DFT results

crystal, space group, theory, result
Ni₃Ba₂NaO₆, "C2/m, no. 12", r²SCAN+U, absolute difference between majority- and minority-spin VBM energies 0.17 eV; spin splitting between the conduction band edges 0.78 eV
FeNiMgLaO₆, "Pc, no. 7", r²SCAN+U, Fermi-level DOS projected onto La 5d orbitals (per eV per La atom) 0.001; Fermi-level DOS projected onto La 4f orbitals (per eV per La atom) 0.001; Fermi-level DOS projected onto Ni 3d orbitals (per eV per Ni atom) 0.013; Fermi-level DOS projected onto Fe 3d orbitals (per eV per Fe atom) 0.028; Fermi-level DOS projected onto O 2p orbitals (per eV per O atom) 0.018
Ti₄SiC₂, "Cmcm, no. 63", r2SCAN meta-GGA, single-crystal elastic constant C44 119 GPa; single-crystal elastic constant C55 154 GPa; single-crystal elastic constant C66 175 GPa
Pd₂Sr₂Ge, "C2/c, no. 15", r2SCAN meta-GGA, volume 24 Å³ per atom
La2(HPO3)3·H2O, C2/c, r2SCAN meta-GGA, NN H–O separation 0.96 Å; NN H–P separation 1.39 Å; NN P–O separation 1.51 Å; NN La–O separation 2.44 Å
Gd(CO3)F, P-62m, r²SCAN shifted to the HSE06 gap, direct-transition absorption onset at α = 1 × 10⁴ cm⁻¹ 6.89 eV; calculated absorption onset relative to the band gap 0.40 eV; direct-transition absorption onset at α = 10 × 10⁴ cm⁻¹ 8.56 eV; coefficient of direct absorption for 589 nm light 0.00 per μm; limiting efficiency of a 0.5-micrometre-thick solar cell based on the direct absorption spectrum 0.0 %
Ni₂Y₇Te₂, "Imm2, no. 44", r2SCAN meta-GGA, formation enthalpy -0.7 eV atom⁻¹
Ni₅GeSe₂, "I4/mmm, no. 139", r²SCAN+rVV10, mean Ni Bader volume 11.0 Å^3; mean Ge Bader volume 12.4 Å^3; mean Se Bader volume 23.7 Å^3
Li2CuRuF8, Cmmm, r2SCAN meta-GGA, density of states effective mass for electrons 15 m₀; NC (300 K) 1.5e+21 cm⁻³; E(next same-spin CB) − E(lowest CB) 0.06 eV; mh 4.3 m₀; effective hole mass for density of states calculations 11 m₀; NV (300 K) 9e+20 cm⁻³
YTmTl₂S₄, "P2/m, no. 10", r²SCAN+rVV10, formation enthalpy -1.7 eV atom⁻¹
C₅H₁₁Cl₂N₃, "P2₁, no. 4", r²SCAN+rVV10 shifted to the HSE06 gap, direct-transition absorption onset at α = 1 × 10⁴ cm⁻¹ 5.72 eV; calculated absorption onset relative to the band gap 0.01 eV; direct-transition absorption onset at α = 10 × 10⁴ cm⁻¹ 5.80 eV; coefficient of direct absorption for 589 nm light 0.00 per μm; limiting efficiency of a 0.5-micrometre-thick solar cell based on the direct absorption spectrum 0.0 %
CaNi4GeP2, P4/mmm, HSE06 hybrid DFT, calculated bandgap 0.0 eV
Mg₃K₂S₄, "P2/c, no. 13", r²SCAN+rVV10, hole effective mass along a* 0.85 m₀; b-axis hole effective mass 2.8 m₀; hole effective mass along the c axis 3.2 m₀
HfCuKF₇, "Cmcm, no. 63", r²SCAN+U, Vzz at the K nucleus 2.08 ×10²¹ V/m²; EFG asymmetry parameter η at the K site 0.51; absolute value of eQV_zz/h at the potassium nucleus 3.04 MHz; highest ν_NQR(K) 1.58 MHz; Vzz at the Cu nucleus -22.2 ×10²¹ V/m²; EFG asymmetry parameter η at the Cu site 0.72
MnNa₂Se₃, "C2/m, no. 12", r2SCAN meta-GGA, effective electron mass at 2° to the [101] direction 1.2 m₀; electron effective mass along the b axis 1.8 m₀; effective electron mass at 6° to the [101̄] direction 5.5 m₀
CrGa₂SbO₈, "Cmmm, no. 65", r²SCAN+U, single-crystal elastic constant C44 116 GPa; single-crystal elastic constant C55 125 GPa; single-crystal elastic constant C66 51.9 GPa